compound & space group & case & theory & remark & result \\
\hline
wurtzite ZnO with 33.3% Cd on the cation sublattice & - & zero external stress, random alloy modelled by one Zn$_{32}$Cd$_{16}$O$_{48}$ SQS & HSE06 & the same calculation in r2SCAN+rVV10 missed its lab check & ordinary component of the high-frequency dielectric tensor, E ⊥ c 4.05; high-frequency dielectric constant parallel to the c axis 4.11 \\
isolated neutral Mn–Ag diatomic system & - & energies in the center-of-mass system, classical scattering by the repulsive branch of the lowest state identified & scalar-relativistic Hartree-Fock & not checked against measurements & σ$_m$ at 100 eV 4.30 Å²; σ$_m$ at 300 eV 2.55 Å²; σ$_m$ at 1000 eV 1.39 Å²; σ$_m$ at 3000 eV 0.745 Å² \\
initially bare wurtzite ZnO(10-10), after adsorbing 8.9 HF per nm² & - & 1.34 nm² cell & r2SCAN+rVV10 & a rebuilt layer, which a real surface needn't reach; from a provisional projection & average F–Zn ICOHP of added F bonded to 2 Zn -1.63 eV; mean ICOBI per F–Zn bond, added F with 2 Zn neighbors 0.18 \\
HfCuSi2 & P4/nmm & r2SCAN structure & HSE06 & - & average Fermi velocity 7.37 ×10⁵ m/s \\
dissociative electron attachment to gas-phase SOF yielding O⁻ and SF & - & - & ωB97M-V//ωB97X-D3(BJ) & not checked against measurements & 0 K thermochemical limit for the reaction 3.90 eV \\
amorphous Ga-Zn mixed oxide with a molar Ga-to-Zn ratio of 5:1 & - & 15 non-hydroxyl O atoms (those within 4 Å of the defect) at interstitial H (charge +1; as a hydroxyl; nearest metals Ga at 2.3 Å, Ga at 2.4 Å, Zn at 2.4 Å, Ga at 2.7 Å and Ga at 2.8 Å) & r²SCAN & not checked against measurements; a learned potential made the glass; without the cell's charged background, about 0.2 eV higher per unit of positive charge & average defect-induced change in the initial-state O 1s binding energy of the same atoms -0.04 eV \\
gas-phase reaction GaMe2(iPr-amd) → GaMe2 + iPr-amd & - & iPr-amd: N,N'-diisopropylacetamidinato & ωB97M-V//PBE0-D3(BJ) & not checked against measurements & bond dissociation enthalpy at 298 K 414.1 kJ/mol; Gibbs free energy of reaction at 298 K and 1 bar 355 kJ/mol; Gibbs free energy of reaction at 500 K and 1 bar 313 kJ/mol; Gibbs free energy of reaction at 700 K and 1 bar 271 kJ/mol \\
aqueous [Co(C4H4O5)(H2O)3] & - & octahedral, quartet, ligand bound by 1 alcohol OH and 2 carboxyl O, protonated at coordinated alcohol O; ligand, in any protonation state: L-malate & B3LYP-D4/C-PCM with no outer waters & - & d$_{min}$(Co–O_carboxyl) 2.047 Å; d$_{max}$(Co–O_carboxyl) 2.063 Å; bond length from Co to the ligand's alcohol OH 2.172 Å; distance from Co to the nearest coordinated water oxygen 2.112 Å; longest Co–OH2 bond length 2.179 Å \\